r²SCAN+rVV10 run on MgHg3Te4 (magnesium mercury telluride) (space group P-43m, No. 215), Cu at an interstitial site (Cu_i) finished: ΔV on adding one Cu atom = -6.5 Å3, ΔM_tot of the cell on adding one Cu atom = 0.00 Bohr magnetons
r²SCAN+rVV10 run on Hg2BeTe3 (space group Cmc21), interstitial Cu finished: ΔV on adding one Cu atom = 18.0 Å3, ΔM_tot of the cell on adding one Cu atom = 0.00 Bohr magnetons
r²SCAN run on Bi2Mg4O9 (bismuth magnesium oxide) (space group P-3c1, No. 165), Cu at an interstitial site (Cu_i) finished: ΔV on adding one Cu atom = 13.7 Å3, ΔM_tot of the cell on adding one Cu atom = 0.00 Bohr magnetons
r²SCAN run on SrGe4O9 (space group P321, No. 150), Cu at an interstitial site (Cu_i) finished: ΔV on adding one Cu atom = 12.2 Å3, ΔM_tot of the cell on adding one Cu atom = 0.00 Bohr magnetons
r²SCAN run on ScAl3N4 (scandium aluminum nitride) (space group Cm, No. 8), Cu at an interstitial site (Cu_i) finished: ΔV on adding one Cu atom = 16.6 Å3, ΔM_tot of the cell on adding one Cu atom = 1 Bohr magnetons
r²SCAN+rVV10 run on Zn2TeSe (space group R3m, No. 160), Cu at an interstitial site (Cu_i) finished: ΔV on adding one Cu atom = 14.5 Å3, ΔM_tot of the cell on adding one Cu atom = 0.00 Bohr magnetons
r²SCAN+rVV10 run on wurtzite MgTe (space group P6_3mc, No. 186), Cu at an interstitial site (Cu_i) finished: ΔV on adding one Cu atom = 7.7 Å3
r²SCAN+rVV10 run on Cd3BeSe4 (space group P-43m), interstitial Cu finished: ΔV on adding one Cu atom = 16.6 Å3, ΔM_tot of the cell on adding one Cu atom = 0.00 Bohr magnetons
r²SCAN run on KNdO2 (potassium neodymium oxide) (space group R-3m, No. 166), Cu at an interstitial site (Cu_i) (remark: 4f moments left out) finished: ΔV on adding one Cu atom = 4.0 Å3, ΔM_tot of the cell on adding one Cu atom = 0.00 Bohr magnetons
r²SCAN+rVV10 run on Hg4BeSe5 (space group I-4), interstitial Cu finished: ΔV on adding one Cu atom = 19.6 Å3, ΔM_tot of the cell on adding one Cu atom = 0.00 Bohr magnetons
r²SCAN+rVV10 run on MgHg4Te5 (space group I-4m2), interstitial Cu finished: ΔV on adding one Cu atom = -3.5 Å3, ΔM_tot of the cell on adding one Cu atom = 0.00 Bohr magnetons
r²SCAN run on CdZn3Se4 (cadmium zinc selenide) (space group P-43m, No. 215), Cu at an interstitial site (Cu_i) finished: ΔV on adding one Cu atom = 15.1 Å3, ΔM_tot of the cell on adding one Cu atom = 0.00 Bohr magnetons
r²SCAN+U run on low-temperature orthorhombic La2NiO4, Cu at an interstitial site (Cu_i) finished: ΔV on adding one Cu atom = 20.5 Å3, ΔM_tot of the cell on adding one Cu atom = 1 Bohr magnetons
r²SCAN run on IrN2 (iridium nitride) (space group P2_1/c, No. 14), Cu at an interstitial site (Cu_i) finished: ΔV on adding one Cu atom = 14.8 Å3, ΔM_tot of the cell on adding one Cu atom = 0.00 Bohr magnetons